Calculated properties

formula	case	functional	remark	result
CrB-type vanadium monoboride	(111)-oriented single crystal, current in the (111) plane at 90° to [101̄], completely diffuse boundary scattering at the surfaces	r²SCAN + a Boltzmann size-effect model	not checked against measurements; its bulk resistivity comes from a calculation that missed its lab check	electrical resistivity at T = 295 K for a square cross-section interconnect line with 5 nm width 30.6 uOhm cm; electrical resistivity at T = 295 K for a square cross-section interconnect line with 10 nm width 19.7 uOhm cm; electrical resistivity at T = 295 K for a square cross-section interconnect line with 20 nm width 14.1 uOhm cm
CH₃N(CH)CH₂CN(CH₃)CH₃ + O → CH₃N(C)CH₂CN(CH₃)CH₃ + OH reaction with all species adsorbed on Ni(111)	-	harmonic transition-state theory on r²SCAN+rVV10//rev-vdW-DF2	the same calculation in rev-vdW-DF2 missed its lab check on barriers; a lower path, on which other bonds change too, may exist	log10 of the forward rate constant in site⁻¹ s⁻¹ at 200 °C and unit coverages 3.1; log10 of the forward rate constant in site⁻¹ s⁻¹ at 300 °C and unit coverages 5.0; log10 of the forward rate constant in site⁻¹ s⁻¹ at 400 °C and unit coverages 6.3; log10(k_rev/s⁻¹) at 300 °C, per site at unit coverages 0.9
amorphous In-Ga oxide (In:Ga = 1:1)	O atom (bonded to 2 In and 1 Ga; 1.97 Å from the defect) at interstitial H (charge -1; as a hydroxyl; nearest metals In at 2.7 Å, In at 2.7 Å, Ga at 2.9 Å, In at 3.0 Å and In at 3.0 Å)	HSE06 on r²SCAN geometries	such values missed their lab check; a learned potential made the glass; metals trap two of the electrons, and in HSE06 such forms are almost never as stable as charge +1	¹⁷O quadrupolar coupling constant C_Q -4.01 MHz
H-terminated Si(111) (one H per surface Si atom)	etch step (*Si)GeH(OH)2 + HF(g) + H2O(g) → *SiH + GeHF(OH)2(g) + H2O(g) (HF breaking the last Ge-Si back bond, with H2O as the proton's relay), cell area 1.15 nm²	r²SCAN+rVV10	-	zero-point energy correction to the barrier relative to the adsorbed reactant -0.05 eV; ZPE(TS) − ZPE(separated reactants) 0.16 eV; zero-point energy correction to the co-adsorption energy of the two reactant molecules 0.21 eV; ΔE_ZPE (separated reactants → separated products) -0.01 eV
surface reaction AlI_ad → Al_ad + I_ad on the Al termination of Al₃Ti(110)	-	RPBE//rev-vdW-DF2	this method puts whole depositions too far uphill	reaction energy at infinite separation of the adsorbed species 0.20 eV
isolated neutral Cu–Se diatomic system	minimum-energy electronic state among those found	scalar-relativistic r²SCAN	-	HOMO level at 0.6 Å separation -2.20 eV; HOMO level at 0.7 Å separation -2.14 eV; HOMO level at 0.8 Å separation -5.60 eV; HOMO level at 0.9 Å separation -6.26 eV; HOMO level at 1 Å separation -6.55 eV; HOMO level at 1.1 Å separation -6.15 eV
amorphous Ga₂O₃	O vacancy (charge +1; the missing O was bonded to 3 Ga; nearest metals Ga at 1.7 Å, Ga at 1.7 Å, Ga at 2.5 Å, Ga at 3.1 Å and Ga at 3.1 Å)	HSE06	not checked against measurements; a learned potential made the glass	Eq − ½(E_(q−1) + E_(q+1)) (> 0: charge state q never stable) 0.52 eV
O at an interstitial site in amorphous In-Zn oxide (In:Zn = 1:3 at. ratio)	at a site where it rests at charge 0 as a peroxide ion, with O bonded to Zn at 2.07 Å, In at 2.28 Å, In at 2.41 Å, and O bonded to Zn at 2.05 Å, Zn at 2.10 Å, In at 2.22 Å	HISS	a learned potential made the glass; not checked against measurements, and a related check on crystals missed; one site in one model; includes a lasting rearrangement of the glass	trap depth Ec − Et (0/2−) 1.23 eV; trap level Et − Ev (0/2−) 1.63 eV